| formula | symmetry | theory | stiffness coefficient c46 [GPa] |
|---|---|---|---|
| CuLa2Ge | P2_1/m | r2SCAN | -3.5 |